formula & system & functional & remark & result \\
\hline
the reaction MoF4* → MoF3* + F* on Mo(110) & - & r2SCAN+rVV10//rev-vdW-DF2 & the same calculation in rev-vdW-DF2 missed its lab check & intrinsic activation energy of the surface step, from the adsorbed reactant 0.53 eV \\
the reaction NH3* → NH2* + H* on Ru(0001) precovered with 7.9 O per nm² & 1.02 nm² cell & rev-vdW-DF2 & this method missed its lab check on clean surfaces' barriers & intrinsic activation energy of the surface step, from the adsorbed reactant 1.78 eV; reverse activation energy relative to the separately adsorbed products 1.00 eV; Ea,app (from the gas-phase reactant) 0.34 eV; transition-state energy relative to that on the clean surface, both referenced to the gas phase 0.32 eV \\